Simulation summary

Within DFT-r2SCAN, Ti2PdIrSiGe (Pm, #6) (1/1 superlattice) is found to have a mean Ir–neighbor distance (4 nearest neighbors) of 2.432 angstrom and a mean Pd–neighbor distance (4 nearest neighbors) of 2.469 angstrom.